Calculated properties

At the r2SCAN level, ZrTiNb2Si2 [P4mm] shows a mean atomic volume of 17.4 Å³ per atom.

At the HSE06 level, orthorhombic CsKLi4AsP [Pmm2] (on the lattice of CsRbLi4AsP) shows a calculated minimum direct energy gap of 1.213 eV.